When an O atom (neighbours Ga at 1.82 Å (which has 4 O), Zn at 1.91 Å (4 O), In at 2.27 Å (6 O); 1.47 Å from the defect) at an O vacancy (charge +2; the missing O was bonded to 1 In and 2 Ga; nearest metals Ga at 1.9 Å, Ga at 2.2 Å, In at 2.3 Å, Zn at 2.8 Å and Zn at 2.9 Å) in InGaZnO4 (amorphous) is calculated with r²SCAN with a full core hole (remark: such values missed their lab check; a learned potential made the glass), the O K-edge XANES onset shift (same atom, with defect minus without) is 0.05 eV and the shift in the center of gravity of the O K-edge absorption relative to the same atom without the defect is -0.23 eV. We ran r²SCAN with a full core hole on an O atom (neighbours Ga at 1.82 Å (which has 4 O), Ga at 1.89 Å (5 O), In at 2.09 Å (5 O); 2.66 Å from the defect) at an O vacancy (charge 0; the missing O was bonded to 1 In, 2 Ga and 1 Zn; nearest metals Ga at 1.6 Å, In at 1.7 Å, Ga at 2.5 Å, Zn at 2.6 Å and In at 3.8 Å) in amorphous oxide with a metal composition of In:Ga:Zn = 1:2:1 (remark: such values missed their lab check; a learned potential made the glass) and found that its O K-edge XANES onset shift (same atom, with defect minus without) is -0.11 eV and its shift in the center of gravity of the O K-edge absorption relative to the same atom without the defect is -0.14 eV. We ran r²SCAN with a full core hole on an O atom (neighbours Ga at 2.01 Å (which has 5 O), In at 2.03 Å (4 O), In at 2.27 Å (5 O), In at 2.27 Å (5 O); 2.59 Å from the defect) at an O vacancy (charge 0; the missing O was bonded to 4 In; nearest metals In at 1.7 Å, In at 1.9 Å, In at 2.4 Å, In at 2.7 Å and In at 3.6 Å) in amorphous In-Ga-Zn oxide (In:Ga:Zn = 2:1:1) (remark: such values missed their lab check; a learned potential made the glass) and found that its O K-edge XANES onset shift (same atom, with defect minus without) is -0.40 eV and its shift in the center of gravity of the O K-edge absorption relative to the same atom without the defect is -0.22 eV. When an O atom (neighbours Zn at 1.88 Å (which has 4 O), Zn at 2.02 Å (5 O), Zn at 2.06 Å (4 O), In at 2.32 Å (4 O); 3.4 Å from the defect) at an O vacancy (charge 0; the missing O was bonded to 1 In and 3 Zn; nearest metals Zn at 1.7 Å, In at 1.9 Å, Zn at 1.9 Å, Zn at 2.2 Å and Zn at 3.0 Å) in amorphous In-Zn oxide (In:Zn = 1:3) is calculated with LAK with a full core hole on r²SCAN geometries (remark: such values missed their lab check; a learned potential made the glass; it may ionize in a larger cell), the O K-edge XANES onset shift (same atom, with defect minus without) is 0.01 eV and the shift in the center of gravity of the O K-edge absorption relative to the same atom without the defect is 0.14 eV. We ran LAK with a full core hole on r²SCAN geometries on an O atom (neighbours In at 2.08 Å (which has 6 O), In at 2.18 Å (6 O), In at 2.26 Å (6 O), In at 2.63 Å (5 O); 2.6 Å from the defect) at an O vacancy (charge 0; the missing O was bonded to 2 In and 1 Zn; nearest metals In at 1.7 Å, In at 1.9 Å, Zn at 2.1 Å, In at 3.4 Å and In at 3.5 Å) in amorphous oxide with a metal composition of In:Ga:Zn = 10:1:1 (remark: such values missed their lab check; a learned potential made the glass; it may ionize in a larger cell) and found that its O K-edge XANES onset shift (same atom, with defect minus without) is -0.18 eV and its shift in the center of gravity of the O K-edge absorption relative to the same atom without the defect is -0.08 eV. When an O atom (neighbours Zn at 1.96 Å (which has 4 O), Zn at 2.02 Å (4 O), In at 2.09 Å (4 O), Zn at 2.10 Å (4 O); 2.3 Å from the defect) at an O vacancy (charge 0; the missing O was bonded to 2 In and 2 Zn; nearest metals Zn at 2.1 Å, In at 2.3 Å, Zn at 2.3 Å, In at 2.5 Å and Zn at 2.9 Å) in amorphous oxide with a metal composition of In:Ga:Zn = 5:1:6 is calculated with LAK with a full core hole on r²SCAN geometries (remark: such values missed their lab check; a learned potential made the glass; it may ionize in a larger cell), the O K-edge XANES onset shift (same atom, with defect minus without) is -0.33 eV and the shift in the center of gravity of the O K-edge absorption relative to the same atom without the defect is 0.00 eV. We ran LAK with a full core hole on r²SCAN geometries on an O atom (of a hydroxyl; neighbours Zn at 1.99 Å (which has 5 O), In at 2.21 Å (6 O), In at 2.45 Å (6 O); H at 0.967 Å; 0.97 Å from the defect) at interstitial H (charge +1; as a hydroxyl; nearest metals Zn at 2.5 Å, Ga at 2.5 Å, In at 2.6 Å, In at 2.8 Å and In at 2.9 Å) in amorphous oxide with a metal composition of In:Ga:Zn = 3:1:2 (remark: such values missed their lab check; a learned potential made the glass) and found that its O K-edge XANES onset shift (same atom, with defect minus without) is 2.24 eV and its shift in the center of gravity of the O K-edge absorption relative to the same atom without the defect is 0.74 eV. When an O atom (neighbours Ga at 1.95 Å (which has 4 O), Zn at 2.09 Å (4 O), In at 2.13 Å (5 O), In at 2.28 Å (6 O); 2.47 Å from the defect) at an O vacancy (charge +2; the missing O was bonded to 3 In; nearest metals In at 2.2 Å, In at 2.9 Å, In at 3.0 Å, Zn at 3.1 Å and Ga at 3.6 Å) in amorphous oxide with a metal composition of In:Ga:Zn = 2:1:2 is calculated with LAK with a full core hole on r²SCAN geometries (remark: such values missed their lab check; a learned potential made the glass), the O K-edge XANES onset shift (same atom, with defect minus without) is -0.33 eV and the shift in the center of gravity of the O K-edge absorption relative to the same atom without the defect is -0.16 eV.